Simulation summary

When rhombohedral CdSnPAs (R3m) is calculated with DFT (r2SCAN) (remark: doubtful: it includes the strain energy of another functional's geometry), the ΔH$_f$ is -0.1 eV/atom.
When rhombohedral Li$_2$I$_3$ (R$\bar{3}$c) (at a pressure of 2 GPa) is calculated with DFT-PBEsol, the density of states within about 0.2 eV of the Fermi energy is 0.903 states/eV per atom.
We ran DFT-PBEsol on rhombohedral BTO (R3m) (biaxial ε$_∥$ = +1%, (0001) plane) and found that its calculated E$_g$ is 2.6 eV. In experiments on unstrained BaTiO3 (tetragonal, P4mm), the band gap is 3.3 eV.
We ran PET-OMat-S (machine-learned potential) on tetragonal vanadium mononitride (I4/mmm) and found that its highest zone-center phonon frequency of the computed cell is 536.3 cm^-1.
When zinc-blende SiGe (F$\bar{4}$3m) is calculated with DFT-PBE, the volume per atom is 22 A^3/atom.
When tetragonal Ir$_4$SiGe$_3$ (I4mm) is calculated with DFT (r2SCAN), the calculated E$_g$ is 0.0 eV.
When rhombohedral AuGaO$_2$ (R$\bar{3}$m) is calculated with MACE-MPA-0 (machine-learned potential), the bulk modulus is 132 GPa.
We ran DFT-PBE on tetragonal lithium manganese arsenate (I$\bar{4}$) and found that its magnetic moment per atom is 0.7 μB/atom.
When TlGaSeTe (C2) (+3.38% shear strain between [100] and [010]) is calculated with PBE0@PBE (remark: doubtful: the k-points may have missed a band edge, or a crossing of bands), the calculated E$_g$ is 1.2 eV.
We ran optB86b-vdW on orthorhombic WMoN$_2$ (Pmm2) and found that its volume per atom is 10 A^3/atom.
We ran DFT-PBE on trigonal K$_2$PtC$_2$ (P$\bar{3}$m1) and found that its conduction-band effective mass is 0.26 m0.
When tetragonal CsPbBr$_2$I (P4/mmm) ((100) in-plane biaxial strain of +1.6%, no out-of-plane cell relaxation) is calculated with DFT-PBEsol, the lowest q = 0 optical phonon frequency ν$_{opt}$ (minus sign if imaginary) is -30.75 cm^-1.